Calculations on Ca5Al2Sb6 [Pbam] (gap: HSE06, wavelength: 365, period: 100, width: 30, height: 200) with Meep, on r2SCAN with the gap of HSE06 yield a transmission of the wire grid at 365 nm of 49 %.